We ran r2SCAN on the nearest metal to an H on metal at interstitial H (charge -1) in amorphous InGaZnO4 (cooled at 3 K/ps) (remark: such values missed their lab check, which had only other elements; a learned potential made the glass; most sites include a lasting rearrangement of the glass; most sites probably have a lower form) and found that its 7-site mean of the magnitude of C_Q = eQV_zz/h for In-115 where the atom in question is In is 279 MHz, its lowest absolute value of C_Q(¹¹⁵In) across 7 sites occupied by indium is 102 MHz, its ¹¹⁵In C_Q magnitude (max. of 7 In sites) is 470 MHz and its spread (1 s.d.) in the absolute value of the nuclear quadrupole coupling constant C_Q of ¹¹⁵In among 7 sites where the atom is indium is 132 MHz.
We ran HSE06 on r²SCAN geometries on a metal with a share of the trapped electrons at interstitial H (charge -1; with two electrons trapped on metals) in amorphous phase of In-Ga-Zn-O with 2:3:1 cation stoichiometry (remark: such values missed their lab check, which had only other elements; a learned potential made the glass; most sites may ionize in a larger cell; some sites include a lasting rearrangement of the glass; most sites are probably less stable than at charge +1) and found that its 7-site mean of the magnitude of C_Q = eQV_zz/h for In-115 where the atom in question is In is 274 MHz, its lowest absolute value of C_Q(¹¹⁵In) across 7 sites occupied by indium is 181 MHz, its ¹¹⁵In C_Q magnitude (max. of 7 In sites) is 363 MHz and its spread (1 s.d.) in the absolute value of the nuclear quadrupole coupling constant C_Q of ¹¹⁵In among 7 sites where the atom is indium is 66 MHz.
When the metal atom (of those within 4 Å) whose 1s level changes most at interstitial H (charge +1) in amorphous In-Ga-Zn oxide (In:Ga:Zn = 2:1:1) is calculated with r2SCAN (remark: such values missed their lab check, which had only other elements; a learned potential made the glass; some sites include a lasting rearrangement of the glass), the 17-site mean of the magnitude of C_Q = eQV_zz/h for In-115 where the atom in question is In is 254 MHz, the lowest absolute value of C_Q(¹¹⁵In) across 17 sites occupied by indium is 118 MHz, the ¹¹⁵In C_Q magnitude (max. of 17 In sites) is 366 MHz, the spread (1 s.d.) in the absolute value of the nuclear quadrupole coupling constant C_Q of ¹¹⁵In among 17 sites where the atom is indium is 76 MHz, the mean abs(C_Q) of ¹¹⁵In bonded to 5 O (9 sites) is 266 MHz and the mean abs(C_Q) of ¹¹⁵In bonded to 6 O (8 sites) is 242 MHz.
When a metal with a share of the trapped electrons at interstitial H (charge -1; with two electrons trapped on metals) in indium gallium oxide (amorphous, 2 In per 1 Ga) is calculated with r2SCAN (remark: such values missed their lab check, which had only other elements; a learned potential made the glass; some sites may ionize in a larger cell; some sites aren't minima in HSE06; some sites include a lasting rearrangement of the glass; most sites are probably less stable than at charge +1), the 11-site mean of the magnitude of C_Q = eQV_zz/h for In-115 where the atom in question is In is 274 MHz, the lowest absolute value of C_Q(¹¹⁵In) across 11 sites occupied by indium is 101 MHz, the ¹¹⁵In C_Q magnitude (max. of 11 In sites) is 461 MHz and the spread (1 s.d.) in the absolute value of the nuclear quadrupole coupling constant C_Q of ¹¹⁵In among 11 sites where the atom is indium is 118 MHz.
We ran LAK on r²SCAN geometries on a metal with a share of the trapped electrons at an O vacancy holding one H (charge -1; with two electrons trapped on metals) in indium zinc oxide (amorphous, 1 In per 3 Zn) (remark: such values missed their lab check, which had only other elements; a learned potential made the glass; most sites may ionize in a larger cell; some sites include a lasting rearrangement of the glass; most sites are probably less stable than at charge +1) and found that its 5-site mean of the magnitude of C_Q = eQV_zz/h for In-115 where the atom in question is In is 207 MHz, its lowest absolute value of C_Q(¹¹⁵In) across 5 sites occupied by indium is 169 MHz, its ¹¹⁵In C_Q magnitude (max. of 5 In sites) is 268 MHz and its spread (1 s.d.) in the absolute value of the nuclear quadrupole coupling constant C_Q of ¹¹⁵In among 5 sites where the atom is indium is 41 MHz.
When a metal with a share of the trapped electrons at interstitial H (charge -1; with two electrons trapped on metals) in amorphous phase of In-Ga-Zn-O with 1:3:6 cation stoichiometry is calculated with HSE06 on r²SCAN geometries (remark: such values missed their lab check, which had only other elements; a learned potential made the glass; some sites may ionize in a larger cell; some sites include a lasting rearrangement of the glass; most sites are probably less stable than at charge +1), the 11-site mean of the magnitude of C_Q = eQV_zz/h for In-115 where the atom in question is In is 291 MHz, the lowest absolute value of C_Q(¹¹⁵In) across 11 sites occupied by indium is 84 MHz, the ¹¹⁵In C_Q magnitude (max. of 11 In sites) is 460 MHz and the spread (1 s.d.) in the absolute value of the nuclear quadrupole coupling constant C_Q of ¹¹⁵In among 11 sites where the atom is indium is 114 MHz.
When a metal with a share of the trapped electrons at an O vacancy (charge 0) in indium gallium oxide (amorphous, 3 In per 1 Ga) is calculated with HSE06 on r²SCAN geometries (remark: such values missed their lab check, which had only other elements; a learned potential made the glass; some sites may ionize in a larger cell; some sites aren't minima in HSE06; some sites include a lasting rearrangement of the glass), the mean abs(C_Q) of ¹¹⁵In bonded to 5 O (5 sites) is 203 MHz.
When the metal atom (of those within 4 Å) whose 1s level changes most at interstitial H (charge +1) in amorphous In-Ga-Zn oxide (In:Ga:Zn = 3:1:2) is calculated with HSE06 on r²SCAN geometries (remark: such values missed their lab check, which had only other elements; a learned potential made the glass; some sites aren't minima in HSE06; some sites include a lasting rearrangement of the glass), the 10-site mean of the magnitude of C_Q = eQV_zz/h for In-115 where the atom in question is In is 237 MHz, the lowest absolute value of C_Q(¹¹⁵In) across 10 sites occupied by indium is 127 MHz, the ¹¹⁵In C_Q magnitude (max. of 10 In sites) is 341 MHz, the spread (1 s.d.) in the absolute value of the nuclear quadrupole coupling constant C_Q of ¹¹⁵In among 10 sites where the atom is indium is 73 MHz, the mean abs(C_Q) of ¹¹⁵In bonded to 5 O (4 sites) is 246 MHz and the mean abs(C_Q) of ¹¹⁵In bonded to 6 O (6 sites) is 231 MHz.
When the nearest metal to an H on metal at interstitial H (charge -1) in amorphous In-Ga-Zn oxide (In:Ga:Zn = 5:1:6) is calculated with r2SCAN (remark: such values missed their lab check, which had only other elements; a learned potential made the glass; some sites include a lasting rearrangement of the glass; most sites probably have a lower form), the 6-site mean of the magnitude of C_Q = eQV_zz/h for In-115 where the atom in question is In is 199 MHz, the lowest absolute value of C_Q(¹¹⁵In) across 6 sites occupied by indium is 165 MHz, the ¹¹⁵In C_Q magnitude (max. of 6 In sites) is 250 MHz and the spread (1 s.d.) in the absolute value of the nuclear quadrupole coupling constant C_Q of ¹¹⁵In among 6 sites where the atom is indium is 36 MHz.
We ran r2SCAN on a metal with a share of the trapped electrons at an O vacancy holding one H (charge -1; with two electrons trapped on metals) in indium gallium oxide (amorphous, 1 In per 1 Ga) (remark: such values missed their lab check, which had only other elements; a learned potential made the glass; some sites may ionize in a larger cell; most sites are probably less stable than at charge +1) and found that its 13-site mean of the magnitude of C_Q = eQV_zz/h for In-115 where the atom in question is In is 287 MHz, its lowest absolute value of C_Q(¹¹⁵In) across 13 sites occupied by indium is 122 MHz, its ¹¹⁵In C_Q magnitude (max. of 13 In sites) is 503 MHz, its spread (1 s.d.) in the absolute value of the nuclear quadrupole coupling constant C_Q of ¹¹⁵In among 13 sites where the atom is indium is 112 MHz, its mean abs(C_Q) of ¹¹⁵In bonded to 4 O (4 sites) is 264 MHz and its mean abs(C_Q) of ¹¹⁵In bonded to 5 O (4 sites) is 191 MHz.
When a metal with a share of the trapped electrons at an O vacancy (charge 0) in amorphous phase of In-Ga-Zn-O with 10:1:1 cation stoichiometry is calculated with r2SCAN (remark: such values missed their lab check, which had only other elements; a learned potential made the glass; most sites may ionize in a larger cell; some sites include a lasting rearrangement of the glass), the mean abs(C_Q) of ¹¹⁵In bonded to 5 O (9 sites) is 159 MHz.
We ran r2SCAN on the metal atom (of those within 4 Å) whose 1s level changes most at an O vacancy (charge +2) in indium zinc oxide (amorphous, 5 In per 1 Zn) (remark: such values missed their lab check, which had only other elements; a learned potential made the glass; some sites aren't minima in HSE06; some sites include a lasting rearrangement of the glass) and found that its 7-site mean of the magnitude of C_Q = eQV_zz/h for In-115 where the atom in question is In is 268 MHz, its lowest absolute value of C_Q(¹¹⁵In) across 7 sites occupied by indium is 143 MHz, its ¹¹⁵In C_Q magnitude (max. of 7 In sites) is 498 MHz and its spread (1 s.d.) in the absolute value of the nuclear quadrupole coupling constant C_Q of ¹¹⁵In among 7 sites where the atom is indium is 112 MHz.